Relaxed structures from a DFT study of the ligand transfer F* + CF3COOH → CF3COO* + HF, which hands CF3COO to a top Zn atom (originally bonded to 4 F and 1 O) on fluorinated wurtzite ZnO(10-10), with 11.9 F per nm²

They can include metastable forms and reference structures, such as a clean host or a free molecule. Learned potentials proposed many of the starting structures, and made any amorphous part.

A slab (C2F35HO50Zn64), relaxed in r2SCAN+rVV10 with the first 72 atoms held:
152
Lattice="12.232 0 0 -5.4269 10.9622 0 0 0 30" pbc="T T F"
F 7.604 2.604 6
F 3.189 5.344 6
F -1.225 8.085 6
F 6.592 10.825 6
F 5.708 0.108 6.566
F 1.293 2.848 6.566
F 9.11 5.589 6.566
F 4.696 8.329 6.566
Zn 0.763 1.065 7.164
Zn 8.58 3.806 7.164
Zn 4.166 6.546 7.164
Zn -0.249 9.287 7.164
Zn 6.806 1.475 7.353
Zn 2.391 4.216 7.353
Zn -2.023 6.957 7.353
Zn 5.794 9.697 7.353
O 2.419 0.333 7.753
O 10.237 3.073 7.753
O 5.822 5.814 7.753
O 1.407 8.554 7.753
F 8.484 0.379 7.923
F 4.069 3.119 7.923
F -0.345 5.86 7.923
F 7.472 8.6 7.923
O 11.643 0.29 8.563
Zn 10.093 1.431 8.645
O 7.228 3.031 8.563
Zn 5.678 4.171 8.645
O 2.813 5.771 8.563
Zn 1.264 6.912 8.645
O -1.601 8.512 8.563
Zn -3.151 9.652 8.645
Zn 3.641 1.34 8.679
Zn -0.774 4.081 8.679
Zn 7.043 6.822 8.679
Zn 2.629 9.562 8.679
F 5.519 0.695 8.988
F 1.105 3.436 8.988
F 8.922 6.176 8.988
F 4.507 8.917 8.988
Zn 12.2 0.006 10.413
Zn 7.785 2.747 10.413
Zn 3.371 5.487 10.413
Zn -1.044 8.228 10.413
O 9.46 1.704 10.505
O 5.045 4.444 10.505
O 0.63 7.185 10.505
O -3.784 9.925 10.505
O 3.331 1.725 10.573
O -1.083 4.466 10.573
O 6.734 7.206 10.573
O 2.319 9.947 10.573
Zn 6.114 0.017 10.766
Zn 1.699 2.757 10.766
Zn -2.716 5.498 10.766
Zn 5.102 8.238 10.766
Zn 9.171 0.023 11.44
Zn 10.832 2.724 11.447
Zn 4.756 2.763 11.44
Zn 0.342 5.504 11.44
Zn 6.417 5.465 11.447
Zn -4.073 8.244 11.44
Zn 2.002 8.205 11.447
Zn -2.412 10.946 11.447
O 0.27 1.677 11.48
O 6.446 1.766 11.519
O 8.087 4.417 11.48
O 2.031 4.507 11.519
O -2.384 7.247 11.519
O 3.673 7.158 11.48
O -0.742 9.898 11.48
O 5.433 9.988 11.519
O 8.66 0.393 13.308
Zn 0.796 1.306 13.336
O 10.301 3.033 13.343
O 4.258 3.125 13.328
Zn 8.61 4.059 13.346
O 5.89 5.769 13.344
O -0.153 5.865 13.309
Zn 4.211 6.808 13.345
O 1.469 8.519 13.338
O 7.643 8.614 13.304
Zn -0.213 9.553 13.345
O 2.493 0.298 13.352
Zn 6.976 1.412 13.38
Zn 2.582 4.157 13.378
Zn -1.828 6.884 13.365
Zn 5.967 9.634 13.378
Zn -0.481 4.108 14.038
Zn 7.315 6.862 14.044
Zn 2.9 9.601 14.049
Zn 3.907 1.39 14.096
O 5.542 0.339 14.216
O 1.148 3.055 14.181
O 8.953 5.827 14.182
O 4.538 8.564 14.212
O 11.678 0.331 14.347
O 7.261 3.075 14.344
O 2.877 5.816 14.336
O -1.581 8.559 14.311
Zn 9.996 1.366 14.421
Zn 1.198 6.84 14.414
Zn -3.255 9.588 14.409
Zn 5.583 4.117 14.453
F -1.097 4.773 15.814
F 6.712 7.519 15.835
F 2.317 10.267 15.832
F 3.328 2.035 15.927
Zn 1.412 2.691 16.078
Zn 9.261 5.438 16.061
Zn 4.819 8.172 16.105
Zn -0.945 8.271 16.148
Zn 0.431 10.917 16.109
Zn 0.077 0.047 16.202
Zn 7.894 2.768 16.2
Zn 3.466 5.534 16.235
O 0.605 7.159 16.235
O 9.457 1.635 16.278
O 5.044 4.428 16.308
O -3.81 9.846 16.266
F 1.705 4.56 16.603
F 6.247 1.739 16.836
F -2.554 7.209 16.86
F 5.28 9.937 16.894
O 0.261 1.687 17.098
O 8.119 4.419 17.054
O 3.59 7.211 17.065
O -0.76 9.895 17.063
Zn 0.148 5.6 17.421
Zn 9.038 0.079 17.482
Zn 4.59 2.873 17.528
Zn 7.988 8.27 17.455
Zn 1.93 7.934 17.646
Zn -2.442 10.543 17.631
Zn 10.813 2.422 17.654
Zn 6.455 5.116 17.658
F -0.86 4.189 18.258
F 6.91 6.906 18.269
F 2.48 9.707 18.269
F 3.608 1.298 18.386
O 3.194 4.067 18.669
F 9.883 1.187 18.827
F 5.813 3.704 18.82
F 0.911 6.737 18.789
F -3.425 9.376 18.823
H 3.195 1.985 19.736
C 3.022 3.842 19.86
F 3.193 6.143 20.349
O 3.019 2.683 20.433
C 2.744 4.996 20.847
F 1.426 5.082 21.046
F 3.34 4.772 22.016

A slab (C2F34O50Zn64), relaxed in r2SCAN+rVV10 with the first 72 atoms held:
150
Lattice="12.232 0 0 -5.4269 10.9622 0 0 0 30" pbc="T T F"
F 7.604 2.604 6
F 3.189 5.344 6
F -1.225 8.085 6
F 6.592 10.825 6
F 5.708 0.108 6.566
F 1.293 2.848 6.566
F 9.11 5.589 6.566
F 4.696 8.329 6.566
Zn 0.763 1.065 7.164
Zn 8.58 3.806 7.164
Zn 4.166 6.546 7.164
Zn -0.249 9.287 7.164
Zn 6.806 1.475 7.353
Zn 2.391 4.216 7.353
Zn -2.023 6.957 7.353
Zn 5.794 9.697 7.353
O 2.419 0.333 7.753
O 10.237 3.073 7.753
O 5.822 5.814 7.753
O 1.407 8.554 7.753
F 8.484 0.379 7.923
F 4.069 3.119 7.923
F -0.345 5.86 7.923
F 7.472 8.6 7.923
O 11.643 0.29 8.563
Zn 10.093 1.431 8.645
O 7.228 3.031 8.563
Zn 5.678 4.171 8.645
O 2.813 5.771 8.563
Zn 1.264 6.912 8.645
O -1.601 8.512 8.563
Zn -3.151 9.652 8.645
Zn 3.641 1.34 8.679
Zn -0.774 4.081 8.679
Zn 7.043 6.822 8.679
Zn 2.629 9.562 8.679
F 5.519 0.695 8.988
F 1.105 3.436 8.988
F 8.922 6.176 8.988
F 4.507 8.917 8.988
Zn 12.2 0.006 10.413
Zn 7.785 2.747 10.413
Zn 3.371 5.487 10.413
Zn -1.044 8.228 10.413
O 9.46 1.704 10.505
O 5.045 4.444 10.505
O 0.63 7.185 10.505
O -3.784 9.925 10.505
O 3.331 1.725 10.573
O -1.083 4.466 10.573
O 6.734 7.206 10.573
O 2.319 9.947 10.573
Zn 6.114 0.017 10.766
Zn 1.699 2.757 10.766
Zn -2.716 5.498 10.766
Zn 5.102 8.238 10.766
Zn 9.171 0.023 11.44
Zn 10.832 2.724 11.447
Zn 4.756 2.763 11.44
Zn 0.342 5.504 11.44
Zn 6.417 5.465 11.447
Zn -4.073 8.244 11.44
Zn 2.002 8.205 11.447
Zn -2.412 10.946 11.447
O 0.27 1.677 11.48
O 6.446 1.766 11.519
O 8.087 4.417 11.48
O 2.031 4.507 11.519
O -2.384 7.247 11.519
O 3.673 7.158 11.48
O -0.742 9.898 11.48
O 5.433 9.988 11.519
O 8.663 0.393 13.31
Zn 0.799 1.307 13.34
O 10.306 3.02 13.343
O 4.256 3.119 13.328
Zn 8.613 4.04 13.341
O 5.889 5.776 13.335
O -0.156 5.869 13.303
Zn 4.223 6.831 13.341
O 1.464 8.527 13.338
O 7.646 8.61 13.311
Zn -0.221 9.558 13.348
O 2.49 0.287 13.362
Zn 6.971 1.4 13.382
Zn 2.593 4.164 13.368
Zn -1.835 6.88 13.366
Zn 5.974 9.641 13.38
Zn -0.473 4.103 14.015
Zn 7.334 6.847 14.033
Zn 3.897 1.389 14.107
Zn 2.89 9.607 14.065
O 5.533 0.34 14.23
O 1.164 3.062 14.175
O 8.961 5.802 14.18
O 4.538 8.581 14.217
O 7.256 3.066 14.34
O 2.868 5.836 14.303
O -1.588 8.558 14.309
O 11.695 0.33 14.367
Zn 10.005 1.357 14.432
Zn 5.589 4.12 14.432
Zn 1.185 6.847 14.41
Zn -3.263 9.585 14.44
F -1.065 4.756 15.788
F 6.698 7.475 15.821
F 2.293 10.291 15.838
F 3.339 2.014 15.954
Zn 1.437 2.744 16.074
Zn 9.295 5.373 16.057
Zn -0.941 8.237 16.133
Zn 4.833 8.208 16.113
Zn 0.394 10.926 16.13
Zn 0.114 0.065 16.23
Zn 7.87 2.755 16.2
Zn 3.473 5.601 16.176
O 0.618 7.144 16.246
O 9.447 1.646 16.28
O 5.03 4.474 16.268
O -3.829 9.797 16.313
F 1.759 4.595 16.639
F 6.183 1.768 16.85
F -2.556 7.165 16.803
F 5.295 9.965 16.904
O 8.086 4.417 17.04
O 0.265 1.736 17.074
O 3.587 7.248 17.053
O -0.737 9.84 17.085
Zn 7.95 8.167 17.418
Zn 9.045 0.097 17.492
Zn 4.564 2.96 17.495
Zn 0.18 5.602 17.463
Zn 6.435 5.136 17.642
Zn 1.926 7.963 17.647
Zn 10.814 2.448 17.66
Zn -2.442 10.311 17.747
F -0.963 4.261 18.22
F 6.79 6.915 18.276
F 2.486 9.731 18.275
O 3.391 1.068 18.569
O 2.845 3.194 18.609
F 9.887 1.216 18.829
F 5.691 3.805 18.82
F 0.988 6.725 18.809
F -3.334 9.022 18.854
C 2.644 2.017 18.95
F 0.966 0.507 19.683
C 1.508 1.701 19.946
F 0.552 2.625 19.918
F 2.032 1.664 21.175

A slab (C2F35HO50Zn64), relaxed in r2SCAN+rVV10 with the first 72 atoms held:
152
Lattice="12.232 0 0 -5.4269 10.9622 0 0 0 30" pbc="T T F"
F 7.604 2.604 6
F 3.189 5.344 6
F -1.225 8.085 6
F 6.592 10.825 6
F 5.708 0.108 6.566
F 1.293 2.848 6.566
F 9.11 5.589 6.566
F 4.696 8.329 6.566
Zn 0.763 1.065 7.164
Zn 8.58 3.806 7.164
Zn 4.166 6.546 7.164
Zn -0.249 9.287 7.164
Zn 6.806 1.475 7.353
Zn 2.391 4.216 7.353
Zn -2.023 6.957 7.353
Zn 5.794 9.697 7.353
O 2.419 0.333 7.753
O 10.237 3.073 7.753
O 5.822 5.814 7.753
O 1.407 8.554 7.753
F 8.484 0.379 7.923
F 4.069 3.119 7.923
F -0.345 5.86 7.923
F 7.472 8.6 7.923
O 11.643 0.29 8.563
Zn 10.093 1.431 8.645
O 7.228 3.031 8.563
Zn 5.678 4.171 8.645
O 2.813 5.771 8.563
Zn 1.264 6.912 8.645
O -1.601 8.512 8.563
Zn -3.151 9.652 8.645
Zn 3.641 1.34 8.679
Zn -0.774 4.081 8.679
Zn 7.043 6.822 8.679
Zn 2.629 9.562 8.679
F 5.519 0.695 8.988
F 1.105 3.436 8.988
F 8.922 6.176 8.988
F 4.507 8.917 8.988
Zn 12.2 0.006 10.413
Zn 7.785 2.747 10.413
Zn 3.371 5.487 10.413
Zn -1.044 8.228 10.413
O 9.46 1.704 10.505
O 5.045 4.444 10.505
O 0.63 7.185 10.505
O -3.784 9.925 10.505
O 3.331 1.725 10.573
O -1.083 4.466 10.573
O 6.734 7.206 10.573
O 2.319 9.947 10.573
Zn 6.114 0.017 10.766
Zn 1.699 2.757 10.766
Zn -2.716 5.498 10.766
Zn 5.102 8.238 10.766
Zn 9.171 0.023 11.44
Zn 10.832 2.724 11.447
Zn 4.756 2.763 11.44
Zn 0.342 5.504 11.44
Zn 6.417 5.465 11.447
Zn -4.073 8.244 11.44
Zn 2.002 8.205 11.447
Zn -2.412 10.946 11.447
O 0.27 1.677 11.48
O 6.446 1.766 11.519
O 8.087 4.417 11.48
O 2.031 4.507 11.519
O -2.384 7.247 11.519
O 3.673 7.158 11.48
O -0.742 9.898 11.48
O 5.433 9.988 11.519
O 8.659 0.391 13.307
Zn 0.796 1.303 13.335
O 10.302 3.033 13.343
O 4.256 3.126 13.326
Zn 8.612 4.06 13.345
O 5.889 5.771 13.342
O -0.151 5.867 13.311
Zn 4.207 6.807 13.346
O 1.468 8.516 13.34
O 7.644 8.616 13.304
Zn -0.213 9.551 13.345
O 2.493 0.297 13.351
Zn 6.976 1.411 13.38
Zn 2.581 4.159 13.379
Zn -1.826 6.886 13.366
Zn 5.968 9.634 13.376
Zn -0.48 4.108 14.036
Zn 7.315 6.863 14.042
Zn 2.899 9.599 14.049
Zn 3.907 1.389 14.092
O 5.542 0.338 14.215
O 1.148 3.052 14.178
O 8.953 5.828 14.182
O 4.538 8.565 14.209
O 11.677 0.332 14.346
O 7.263 3.074 14.342
O 2.874 5.817 14.34
O -1.58 8.559 14.316
Zn 9.995 1.365 14.419
Zn 5.586 4.117 14.446
Zn 1.195 6.841 14.426
Zn -3.254 9.589 14.411
F -1.099 4.78 15.809
F 6.717 7.522 15.833
F 2.311 10.264 15.834
F 3.328 2.031 15.925
Zn 1.409 2.684 16.075
Zn 9.259 5.444 16.062
Zn 4.824 8.17 16.1
Zn 0.426 10.914 16.108
Zn 0.071 0.047 16.2
Zn 7.894 2.768 16.198
Zn 3.468 5.524 16.24
O 0.597 7.168 16.25
Zn -0.952 8.284 16.16
O 9.451 1.629 16.275
O 5.052 4.424 16.3
O -3.812 9.852 16.266
F 1.694 4.558 16.581
F 6.249 1.735 16.837
F -2.557 7.213 16.867
F 5.277 9.936 16.893
O 0.257 1.687 17.097
O 8.12 4.418 17.054
O 3.597 7.206 17.057
O -0.78 9.915 17.067
Zn 0.144 5.592 17.415
Zn 9.031 0.071 17.48
Zn 4.596 2.866 17.515
Zn 7.986 8.278 17.458
Zn 10.804 2.416 17.648
Zn -2.458 10.573 17.64
Zn 6.455 5.116 17.656
Zn 1.94 7.915 17.655
F -0.875 4.187 18.25
F 6.912 6.907 18.267
F 2.478 9.694 18.27
F 3.57 1.338 18.397
O 3.221 4.135 18.616
F 9.875 1.181 18.823
F 5.812 3.701 18.818
F 0.965 6.675 18.795
F -3.444 9.399 18.825
H 3.168 2.093 19.751
C 3.116 3.96 19.824
F 3.418 6.271 20.186
O 3.066 2.819 20.431
C 3.026 5.157 20.796
F 1.767 5.298 21.215
F 3.809 4.949 21.853
